DFT results

1. a-SiO$_2$ (4.1 OH/nm²), reaction O-H* + Ru(EtCp)2 → O-Ru(EtCp)* + EtCpH (Ru(EtCp)2 = bis(ethylcyclopentadienyl)ruthenium) at a full inhibitor layer of acetic acid (bound by AcOH + OH* → C2H3O2* + H2O; 3.4 per nm²), less one molecule per cell,, 1.45 nm² supercell, gas pressure 10 Pa: transition-state theory on optB88-vdW//r2SCAN+rVV10 (remark: not checked against measurements; one patch of a glass that a learned potential made; the slab has a lower form; with estimated vibrations) base-10 logarithm of the product desorption rate constant in s⁻¹ at 250 °C 8.4